DFT results

tetragonal BrLaTe (space group P4/nmm) / r2SCAN+D4 / first-step mass loss due to Br release: 23.1 %
monoclinic Br6TeZr2 (space group C2/m) / r2SCAN+rVV10 / first-step mass loss due to Br release: 15.2 %
cubic Br3CsZn (space group Pm-3m) / r2SCAN+rVV10 / first-step mass loss due to Br release: 18.2 %
monoclinic AlBr5Sc2Te2 (space group C2/m) / r2SCAN+D4 / first-step mass loss due to Br release: 5.2 %
Lu3TeS2Br3 (space group P21/m) / r2SCAN+D4 / first-step mass loss due to Br release: 8.4 %
monoclinic Br3CsSn (space group C2/m) / r2SCAN+rVV10 / first-step mass loss due to Br release: 24.4 %
orthorhombic Ba2BiBr5Sr2 (space group Immm) / r2SCAN+rVV10 / first-step mass loss due to Br release: 5.0 %